Simulation summary

bare (111)-oriented Cu2O surface, ordered monolayer of the carboxylic acid C13H23F3O2 (R-COOH → RCOO* + H*, R = 12,12,12-trifluorododecyl, H* on a surface anion), coverage 3.23 molecules nm⁻², 1 per surface cell
functional: BEEF-vdW on rev-vdW-DF2 geometries
remark: this kind of calculation missed its lab check; such changes were mostly too negative; a non-stoichiometric surface may be more stable; protons moved, so the layer isn't quite the equation's product; includes a rearrangement of the surface
WF shift vs. uncoated substrate (flat-band vacuum-level step): -0.45 eV

clean copper (111) surface, ordered monolayer of the phosphonic acid C12H27O3P (R-PO(OH)2 → RPO3* + H2, R = dodecyl), coverage 4.55 molecules nm⁻², 1 per surface cell
functional: r²SCAN+rVV10 on rev-vdW-DF2 geometries
remark: this kind of calculation missed its lab check; such changes were mostly too negative
ΔΦ: -1.16 eV

clean molybdenum (110) surface, ordered monolayer of the carboxylic acid C12H24O2 (R-COOH → RCOO* + ½ H2, R = undecyl), coverage 4.09 molecules nm⁻², 2 per surface cell
functional: r²SCAN+rVV10 on rev-vdW-DF2 geometries
remark: this kind of calculation missed its lab check; such changes were mostly too negative; a carboxylate has bent over, and binds through its carbon too
ΔΦ: -0.79 eV

TiO2(101) (anatase, clean surface), ordered monolayer of the thiol C8H18S (R-SH → RS* + H*, R = octyl, H* on a surface anion), coverage 5.17 molecules nm⁻², 2 per surface cell
functional: BEEF-vdW on rev-vdW-DF2 geometries
remark: this kind of calculation missed its lab check; such changes were mostly too negative; protons moved, so the layer isn't quite the equation's product
WF shift vs. uncoated substrate (flat-band vacuum-level step): -1.29 eV

hydroxylated α-Al2O3(0001), with 15.3 bridging OH per nm², ordered monolayer of the aminosilane C15H35NSi (O-H* + R-SiMe2(NMe2) → O-SiMe2R* + HNMe2, R = undecyl), 3.41 molecules per nm², 2 per cell
functional: BEEF-vdW on rev-vdW-DF2 geometries
remark: this kind of calculation missed its lab check; such changes were mostly too negative
WF shift vs. uncoated substrate (flat-band vacuum-level step): 0.48 eV

clean silver (111) surface, ordered monolayer of the thiol C12H26S (R-SH → RS* + ½ H2, R = dodecyl), coverage 4.63 molecules nm⁻², 1 per surface cell
functional: r²SCAN+rVV10 on rev-vdW-DF2 geometries
remark: this kind of calculation missed its lab check; without the metal adatoms that real thiolates bind; such changes were mostly too negative
ΔΦ: -0.47 eV

unmodified HfO2(-111) in the monoclinic phase, ordered monolayer of the carboxylic acid C13H23F3O2 (R-COOH → RCOO* + H*, R = 12,12,12-trifluorododecyl, H* on a surface anion), coverage 4.58 molecules nm⁻², 2 per surface cell
functional: BEEF-vdW on rev-vdW-DF2 geometries
remark: this kind of calculation missed its lab check; such changes were mostly too negative
WF shift vs. uncoated substrate (flat-band vacuum-level step): 1.40 eV

bare Rh(111), ordered monolayer of the phosphonic acid C12H27O3P (R-PO(OH)2 → RPO3H* + ½ H2, R = dodecyl), 4.02 molecules per nm², 1 per cell
functional: optB88-vdW on rev-vdW-DF2 geometries
remark: this kind of calculation missed its lab check; such changes were mostly too negative; noisy by about 0.05 eV
ΔΦ: -1.84 eV